ZnCoFe4O8 in R3m, temperature: 300, grain: 50 / r2SCAN+U / four-phonon contribution to the total scattering rate of heat-carrying phonons at room temperature (BTE, r2SCAN+U) 4.8 % / MFP above which phonons contribute half of κ_L at room temperature from the Boltzmann transport equation with r²SCAN+U 135.3 nm / fraction of bulk lattice thermal conductivity retained at a grain size of 50 nm (300 K, r2SCAN+U) 35.1 %
Sr2NbO4 in I4/mmm, No. 139 / r2SCAN+rVV10 / shear modulus 71 GPa / Young's modulus E 183 GPa
Cu(NH3)2(C2N3)2 in P2_1/c, No. 14 / PBEsol+U (remark: relaxed again to an a axis 7% longer than its try's) / largest Brillouin scattering figure of merit n⁷p²/ρv 3086.7 10⁻⁹ m² s/kg / orientation-averaged dn/dp 95.97 10⁻³ per GPa
In7Te10 in R32, No. 155 / r2SCAN+rVV10 (remark: without LO-TO splitting) / highest-frequency Γ mode without LO–TO splitting 198 cm-1
InSbO4 in P2/c, No. 13 / DD-r2SCANH with spin-orbit coupling / E_g^dir − E_g (DD-r2SCANH) 0.09 eV
Sc2ZrAg in Fm-3m, No. 225 / r2SCAN meta-GGA / largest local moment 1.29 μ_B / volume magnetization μ_0M 0.43 T / absolute value of the spin polarization at E_F 42 % / ferromagnetic stabilization energy relative to the lowest competing magnetic order 80 meV per magnetic atom
V5InC2 in Immm, (011) surface / r2SCAN meta-GGA / work function 3.92 eV
CuRh2Te4 in C2/m, No. 12 / r2SCAN meta-GGA / formation energy per atom -0.35 eV/atom
Mg2HgZn2Se5 in C2, No. 5, temperature: 900, bands: hse06, carriers: electrons, doping: 19 / strained cells' levels (r2SCAN, without spin-orbit coupling) / conduction-band deformation potential 4.3 eV
Dy2GeBr2 in P-3m1, No. 164 / r2SCAN+rVV10 / maximum acousto-optical figure of merit n⁶p²/(ρv³) for longitudinal sound waves 3963.63 10⁻¹⁵ s³/kg / largest Brillouin scattering figure of merit n⁷p²/ρv 22345 10⁻⁹ m² s/kg / orientation-averaged dn/dp 142.09 10⁻³ per GPa / largest stress-optical coefficient 206.91 per TPa
Hg2GeSiP4 in I-4, No. 82 / HSE06 hybrid DFT / calculated smallest direct band-gap energy E_g,dir 1.43 eV / volumetric mass density 5.98 g/cm³ / energy above the convex hull of competing phases 0 meV/atom
(111)-oriented Ti3MnB4 surface in Pmmm, No. 47 / r2SCAN meta-GGA / surface energy σ 2.94 J/m2
La3YO6 in Ia-3, No. 206 / first-order quasi-harmonic phonons in HSE06 (with r2SCAN's k-mesh correction) / HSE06 equilibrium volume at room temperature with phonon contributions 17.56 Å^3/atom / proportion of the positive thermal expansion contribution cancelled by negative-Grüneisen phonons at room temperature in HSE06 1 %
(0001)-oriented HoCrTeO6 surface in P-31c, No. 163 / r2SCAN+U+rVV10 / surface energy σ 1.70 J/m2
La5AlSi2O13 in Pm / r2SCAN meta-GGA / r2SCAN Boltzmann-transport lattice thermal conductivity κ_l along the best-conducting direction at room temperature 1.54 W m-1 K-1
MgNiSiO4 olivine / r2SCAN+U / volumetric mass density 4.07 g/cm³ / energy above the convex hull of competing phases 29 meV/atom
(112)-oriented Pt8In2P surface in P4/mmm, No. 123 / r2SCAN meta-GGA / work function 5.01 eV
Co8H in P-3m1 / r2SCAN+DMFT at 600 K with a fixed double counting, paramagnetic, from the conductivity under 0.5 eV / plasma energy from the DMFT conductivity integrated up to 0.5 eV 6.12 eV
MnHf8Te6 in Pmmn / r2SCAN meta-GGA / volumetric mass density 9.87 g/cm³ / energy above the convex hull of competing phases 12 meV/atom / E_coh 5.20 eV/atom / electronic density of states at the Fermi level N(E_F) 0.49 per eV per atom
BiIn2O5 in C2/c / r2SCAN meta-GGA (remark: the magnetic order is undecided) / largest local moment 0.08 μ_B / volume magnetization μ_0M 0.04 T / absolute value of the spin polarization at E_F 18 %
Al2BiAs in I-42d, No. 122, temperature: 300, mass of: Bi, mass: 74.9 / Boltzmann equation in r2SCAN+rVV10, with Bi's mass set to 74.9 / Tr(κ_ph)/3 at room temperature from the phonon Boltzmann equation at the r2SCAN level, with one atomic species assigned a different mass 43.50 W m-1 K-1 / maximum directional κ_L at room temperature from the r2SCAN phonon Boltzmann transport equation with one element's mass modified 44.99 W m-1 K-1 / lattice thermal conductivity along the least conductive direction at room temperature (BTE, r2SCAN, one element's atomic mass modified) 40.52 W m-1 K-1 / r2SCAN-BTE phonon thermal conductivity anisotropy factor (highest/lowest direction) at room temperature after changing the atomic mass of one element 1.11 / direction-averaged κ_L at room temperature without isotope scattering (r2SCAN phonon BTE, modified atomic mass for one element) 43.50 W m-1 K-1 / mean fractional linewidth ⟨Γ/ω⟩ at room temperature from the phonon BTE (r2SCAN, one element assigned a different mass) 0.30 %
Sn3Se4 in R-3m, No. 166 / r2SCAN+rVV10 / formation energy per atom -0.42 eV/atom
ZrCoSi in Pnma, No. 62 / r2SCAN+DMFT at 600 K with a fixed double counting, paramagnetic, from the conductivity under 0.5 eV / plasma energy from the DMFT conductivity integrated up to 0.5 eV 3.06 eV
SrWN3 in P1, No. 1 / HSE06+D3 / calculated smallest direct band-gap energy E_g,dir 2.33 eV / volumetric mass density 7.56 g/cm³ / energy above the convex hull of competing phases 86 meV/atom